Calculated properties

Task: estimate the r²SCAN+rVV10 result for P42/nmc tetragonal HfO2 containing 9.38% aluminum and 9.38% phosphorus on the metal sites (zero stress, one Hf26Al3P3O64 special quasirandom structure (SQS)) (remark: the tetragonal cell is distorted, and is tetragonal only on average).
Answer: average Bader charge per Al atom 2.59 e, average Bader charge per Hf atom 2.73 e, average Bader charge per P atom 3.88 e and average Bader charge per O atom -1.41 e

Task: estimate the r2SCAN result for an O vacancy near the interface of HfO2/SiO2 on Si(001) (model 2) (0.6 Å into the amorphous SiO2 from interface 3, the second interface of SiO2 with HfO2, at a site bonded to 1 Hf + 1 Si) (remark: one site in one model; shallow levels aren't counted).
Answer: charge state of lowest formation energy over the whole Si band gap 0.00 e

Task: estimate the HSE06 result for an added F atom (bonded to 3 Hf at 2.20 to 2.31 Å; 2.1 Å into the amorphous HfO2 from the interface) at an O vacancy with added 2 F (charge 0; 1.4 Å into the amorphous HfO2 from the interface) in a stack of a-HfO2 on a-InGa3Zn2O8 (remark: one small model of the interface; includes a wider rearrangement of the stack).
Answer: ground-state intrinsic atomic orbital charge q_IAO of F -0.49 e

Task: estimate the r²SCAN ΔSCF on r²SCAN+rVV10 geometries result for a C atom (in CHO2; bonded to H and 2 O) of reacted HCOOH (split into CHO2 (on Y) and H (on O)) on OH-terminated bixbyite Y2O3(111) with a bridging OH density of 3.1 nm⁻² (coverage 0.52 × 10¹⁴ cm⁻²) (remark: not checked against measurements; other products may be lower; less sure, as electrons probably drifted into a level that the hole pulls down).
Answer: C 1s core-level shift relative to C bonded to H and 2 O in gas-phase HCOOH -3.09 eV and final-state effect on the C 1s BE shift, referenced to C bonded to H and 2 O in the gas-phase HCOOH molecule -2.18 eV

Q: What does r²SCAN+rVV10 give for Zn3 cluster on freestanding monolayer MoS2 with one in 16 top S atoms missing (minimum-energy configuration found, non-reacted with the surface) (remark: this method missed its lab check; each separated part has a vacancy of its own)?
A: The Eb/n relative to isolated adatoms (positive = attractive) is -0.08 eV and the reaction energy for cluster(N) → cluster(N−1) + isolated adatom, all adsorbed is -0.21 eV.

Task: estimate the rev-vdW-DF2 result for H transfer to the surface (Si2H6* → SiH3SiH2* + H*) on the Si-terminated TaSi2(10-12) slab with a preadsorbed I layer of 6.5 atoms nm⁻² (A = 1.53 nm²) (remark: this method missed its lab check on clean surfaces' barriers; the surface itself rearranges; the layer rearranges into a higher form than its reference, and a lower one may exist; the search may have missed a lower arrangement of the layer; any barrier to entering the layer is left out).
Answer: transition-state level on the energy profile, with the gas-phase reactant as zero 0.85 eV

Q: What does r²SCAN+rVV10 give for one NH3 molecule in BSG dielectric containing four boron atoms per 15 silicon atoms (represented by Si30B8O72) (at one cell's bottleneck, in a ring of 7 Si, 1 B and 8 O atoms, centred 2.19 Å from the nearest atom of the undisturbed glass, closest contact H to O 2.04 Å, at the transition state) (remark: the glass is a bond-switching model; a lower path may be missing)?
A: The 7th highest harmonic eigenfrequency of the guest with the glass immobilised is 570 cm^-1, the 8th highest harmonic eigenfrequency of the guest with the glass immobilised is 530 cm^-1, the 9th highest harmonic eigenfrequency of the guest with the glass immobilised is 430 cm^-1, the 10th highest harmonic eigenfrequency of the guest with the glass immobilised is 300 cm^-1 and the 11th highest harmonic eigenfrequency of the guest with the glass immobilised is 230 cm^-1.

Task: estimate the ωB97M-V//r²SCAN+rVV10 result for SiH3(NMe2) adsorbed on fluorinated monoclinic ZrO2(001), with 7.5 bridging F per nm² (non-dissociative adsorption, θ = 0.93 nm⁻²) (remark: not checked against measurements).
Answer: ΔE_ads (negative means binding) -1.34 eV

Task: estimate the PBE0-D3(BJ)/SMD//B3LYP-D4 result for the reaction of the OH⁻ anion with Sc(OH)F(H2O)–NHSc(OH)2(H2O) (model compound for ScN) that cleaves the Sc–N linkage in water (1 M etchant, +3 explicit H2O, hydrolytic cleavage) (remark: this method missed its lab check; the change with temperature is unreliable; the metal has fewer neighbors than in many solids, so may react far more easily than its film; the metal may hold too few waters; ωB97M-V's barriers on metals are below measured ones; forms with a further bridge, which can be much lower, were left out).
Answer: log₁₀(k_TST/s⁻¹) per bond (80 °C, [etchant] = 1 M) 5.7

Task: estimate the PW6B95-D3(BJ)//ωB97X-D3(BJ) result for the product complex of the gas-phase ligand exchange RhCl3 + BBr3 → RhBrCl2 + BBr2Cl (singlet) (remark: not checked against measurements; a ground state's spin is unsure).
Answer: relative enthalpy ΔH at 298 K (isolated reactants taken as zero) -127.4 kJ mol⁻¹

Task: estimate the PBEsol on HSE06 geometries result for C on Al's site next to Ga on Al's site in alpha-Al2O3 in R-3c (charge +3, spin 1, about C1 symmetry, nucleus: O with 3 Al at 1.84 to 2.03 Å, 2.81 Å from the atom with the most spin).
Answer: ¹⁷O Fermi contact term -12.1 MHz, uniaxial hyperfine constant b of the oxygen-17 nucleus (A∥ = a + 2b) -41.8 MHz, CQ(¹⁷O) -7.53 MHz and atomic spin population (Voronoi partitioning) 0.544 electrons

Q: What does r²SCAN ΔSCF on r²SCAN+rVV10 geometries give for an O atom (in MoO2; bonded to Mo) of the adsorbed product of the step O-H* + O-MoO2Cl* → (O)2MoO2* + HCl (earlier: MoO2Cl2 binds at O-H and loses Cl as HCl) on hydroxylated monoclinic HfO2(001), with 7.6 bridging OH per nm² (coverage 0.95 per nm²) (remark: its lab check passed, but had no case like this; the product may have lower forms)?
A: The O 1s core ionization energy (relative to the vacuum level of the surface with no adsorbate, calibrated using one experimental peak) is 535.78 eV, the O 1s binding energy shift relative to the substrate peak is 0.48 eV, the initial-state component of the O 1s binding energy shift with respect to the substrate line is 0.74 eV and the core-hole screening contribution to the O 1s BE shift relative to the substrate signal is -0.26 eV.

Q: What does HISS give for substitutional K on the Al site (K_Al) in aluminum nitride (total magnetic moment 0 μB for q = +2 and 1 μB for q = +1) (remark: the spin is unsure; may be a broken-symmetry spin state; this method missed its lab check)?
A: The (2+/+) double donor level above the valence band is 1.08 eV and the (2+/+) double donor level below the conduction band is 5.53 eV.

Task: estimate the r²SCAN+rVV10//rev-vdW-DF2 result for cleavage of Si2Cl6* to 2 SiCl3* on Si-terminated tetragonal MoSi2(112) at 4.8 nm⁻² I precoverage (A = 1.24 nm²) (remark: the same calculation in rev-vdW-DF2 missed its lab check on clean surfaces' barriers; the barrier may be too high, as the path starts above the reactants' lowest state; the surface itself rearranges; the layer rearranges into a higher form than its reference, and a lower one may exist).
Answer: activation energy (Ea) relative to the adsorbed reactant state 2.89 eV and transition-state level on the energy profile, with the gas-phase reactant as zero 2.46 eV

Task: estimate the r²SCAN on r²SCAN+rVV10 geometries result for a Ta atom (in Cl3H2NTa; bonded to N and 3 Cl, and to N of the surface) of the adsorbed product of the step N-TaCl4* + NH2 → N-TaCl3(NH2)* + Cl (earlier: TaCl5 binds at N-H and loses Cl as HCl) on θ-TaN(0001), with a full layer of NH in the places of the next N (coverage 1.12 × 10¹⁴ cm⁻²) (remark: an idealized termination; the product may have lower forms).
Answer: atoms-in-molecules (AIM) charge on Ta in the ground state 2.50 e, final-state Bader charge of Ta, including the core-hole charge 2.05 e and ΔN_Bader of the adsorbate (core-hole state minus ground state, overestimates charge transfer) 1.18

Task: estimate the rev-vdW-DF2 result for the band of the skeletal bend at CH bonded to two C and Si (mixed with the Si-C stretch of CH bonded to two C and Si; bend of CH bonded to two C; the lower in wavenumber of 2 such; one mode per cell) at the reacting site after the step Si-H* + CoCp2 → Si-C5H5* + CoH(C5H5) on Si(100)-(2×1):H with one H bonded to each Si of every dimer (simulation cell of 1.2 nm²) (remark: not checked against measurements; the product may have lower forms).
Answer: infrared intensity I⊥ (per cell, field perpendicular to the surface plane) 22 km/mol